At the r2SCAN+rVV10 level, Cs2AgBiCl6 double perovskite (Fm-3m) shows a density of 4.29 g/cm³, an energy above competing phases of -16 meV/atom and a cohesive energy of 3.16 eV/atom.
At the DFT-r2SCAN level, ZnHgSeS (No. 160) shows a density of 6.45 g/cm³, an energy above competing phases of 77 meV/atom and a cohesive energy of 2.39 eV/atom.
At the DFT-r2SCAN level, TiZrPb₂O₆ (No. 146) shows a density of 7.98 g/cm³, an energy above competing phases of 31 meV/atom and a cohesive energy of 5.92 eV/atom.
At the DFT-r2SCAN level, La₂Ba₂Se₅ (No. 64) shows a density of 5.69 g/cm³, an energy above competing phases of 14 meV/atom and a cohesive energy of 5.10 eV/atom.
At the DFT-r2SCAN level, Co₄Fe₃Ge (No. 123) shows a density of 8.56 g/cm³, an energy above competing phases of 5 meV/atom, a cohesive energy of 4.79 eV/atom and a states at Fermi level of 0.24 per eV per atom.
According to r2SCAN+rVV10, petzite (AuAg₃Te₂) has a density of 9.25 g/cm³, an energy above competing phases of 2 meV/atom and a cohesive energy of 3.13 eV/atom. In the lab, it shows a density of 9.214 g/cm³ (petzite, 298 K, X-ray density).
At the DFT-r2SCAN level, InCu₄Y (No. 216) shows a density of 8.22 g/cm³, an energy above competing phases of -28 meV/atom, a cohesive energy of 3.99 eV/atom and a states at Fermi level of 0.04 per eV per atom.
At the r2SCAN+rVV10 level, C15 V₂Ta shows a density of 10.58 g/cm³, an energy above competing phases of 14 meV/atom, a cohesive energy of 6.19 eV/atom and a states at Fermi level of 1.70 per eV per atom.
At the DFT-r2SCAN level, CdCa₃O₄ (No. 59) shows a density of 3.84 g/cm³, an energy above competing phases of 89 meV/atom and a cohesive energy of 4.99 eV/atom.
At the DFT-r2SCAN level, TcMo₇ (No. 229) shows a density of 10.31 g/cm³, an energy above competing phases of 19 meV/atom, a cohesive energy of 5.69 eV/atom and a states at Fermi level of 0.71 per eV per atom.
According to DFT-r2SCAN, ZnAg₂GeTeS₃ (No. 8) has a density of 5.13 g/cm³, an energy above competing phases of 65 meV/atom and a cohesive energy of 3.15 eV/atom.
According to DFT-r2SCAN, HgMg₃Li (No. 63) has a density of 4.72 g/cm³, an energy above competing phases of 22 meV/atom, a cohesive energy of 1.64 eV/atom and a states at Fermi level of 0.22 per eV per atom.
According to DFT-r2SCAN, Sc₆GeSe₅ (No. 47) has a density of 4.97 g/cm³, an energy above competing phases of 18 meV/atom, a cohesive energy of 5.09 eV/atom and a states at Fermi level of 0.50 per eV per atom.
According to DFT-r2SCAN, MgRh6P4 (P-6m2) has a density of 8.42 g/cm³, an energy above competing phases of 32 meV/atom, a cohesive energy of 5.16 eV/atom and a states at Fermi level of 0.40 per eV per atom.
At the DFT-r2SCAN level, MnGa2S4 (I-4) shows a density of 3.50 g/cm³, an energy above competing phases of -17 meV/atom and a cohesive energy of 3.88 eV/atom. Experimentally, MnGa2S4 (α, C2/c) has a density of 3.6 g/cm³ (X-ray density).
At the DFT-r2SCAN level, FeIr2 (Cmmm) shows a density of 17.85 g/cm³, an energy above competing phases of 43 meV/atom, a cohesive energy of 6.38 eV/atom and a states at Fermi level of 0.73 per eV per atom.
According to r2SCAN+rVV10, zincblende AlAs has a density of 3.72 g/cm³, an energy above competing phases of -608 meV/atom and a cohesive energy of 4.01 eV/atom. Measurements on it find a density of 3.76 g/cm³ (cubic, 300 K) and a cohesive energy of 3.78 eV per atom (bulk 3D crystal).
According to DFT-r2SCAN, MgBaGe (No. 129) has a density of 4.51 g/cm³, an energy above competing phases of -102 meV/atom, a cohesive energy of 3.19 eV/atom and a states at Fermi level of 0.08 per eV per atom. When it is measured, the density is 4.56 g/cm³ (anti-PbFCl type, from cell volume, X-ray).
At the DFT-r2SCAN level, CuNi₇Co₄ (No. 164) shows a density of 9.24 g/cm³, an energy above competing phases of 29 meV/atom, a cohesive energy of 4.60 eV/atom and a states at Fermi level of 0.93 per eV per atom.
According to r2SCAN+U, trirutile-type Li2MoF6 (P42/mnm) has a density of 3.74 g/cm³ and an energy above competing phases of -41 meV/atom.
According to r2SCAN+rVV10, MgAg₂SiTe₄ (No. 121) has a density of 5.25 g/cm³, an energy above competing phases of 30 meV/atom and a cohesive energy of 3.17 eV/atom.
According to DFT-r2SCAN, Sr3Au11 (Immm) has a density of 12.93 g/cm³, an energy above competing phases of 12 meV/atom, a cohesive energy of 3.63 eV/atom and a states at Fermi level of 0.24 per eV per atom.
According to r2SCAN+rVV10, Sc₂TeI₂ (No. 166) has a density of 5.16 g/cm³, an energy above competing phases of 12 meV/atom, a cohesive energy of 4.09 eV/atom and a states at Fermi level of 0.52 per eV per atom.
At the DFT-r2SCAN level, rocksalt ZnSe shows a density of 6.38 g/cm³, an energy above competing phases of 319 meV/atom, a cohesive energy of 2.53 eV/atom and a states at Fermi level of 0.23 per eV per atom. In experiments on ZnSe (cubic, F-43m), the density is 5.26 g/cm³. In experiments on ZnSe (phase not stated), the cohesive energy is 2.71 eV per atom (four-coordinate structure).
At the DFT-r2SCAN level, ZnBa₄O (No. 63) shows a density of 3.87 g/cm³, an energy above competing phases of 48 meV/atom, a cohesive energy of 3.03 eV/atom and a states at Fermi level of 0.53 per eV per atom.
According to DFT-r2SCAN, Cr₄CdAgSe₈ (No. 216) has a density of 5.67 g/cm³, an energy above competing phases of 4 meV/atom, a cohesive energy of 3.46 eV/atom and a states at Fermi level of 0.35 per eV per atom.
At the DFT-r2SCAN level, Cu2GeTe3 (Imm2) shows a density of 5.96 g/cm³, an energy above competing phases of 12 meV/atom and a states at Fermi level of 0.16 per eV per atom. Experimentally, Cu2GeTe3 (tetragonal) has a density of 6.05 g/cm³.
At the DFT-r2SCAN level, Al₂Pd₃ (No. 139) shows a density of 8.67 g/cm³, an energy above competing phases of 18 meV/atom, a cohesive energy of 4.75 eV/atom and a states at Fermi level of 0.30 per eV per atom.
According to DFT-r2SCAN, Al₇Cu₂Y₃ (No. 166) has a density of 4.41 g/cm³, an energy above competing phases of -8 meV/atom, a cohesive energy of 4.31 eV/atom and a states at Fermi level of 0.40 per eV per atom.
According to DFT-r2SCAN, MgSc2S3 (P-3m1) has a density of 3.29 g/cm³, an energy above competing phases of 23 meV/atom, a cohesive energy of 5.04 eV/atom and a states at Fermi level of 0.35 per eV per atom.
At the r2SCAN+rVV10 level, Na₂MgZrP₂O₁₂S (No. 9) shows a density of 3.02 g/cm³, an energy above competing phases of 46 meV/atom and a cohesive energy of 5.45 eV/atom.
According to r2SCAN+D4, SiAs₄Se₄ (No. 164) has a density of 5.28 g/cm³, an energy above competing phases of 198 meV/atom and a states at Fermi level of 0.01 per eV per atom.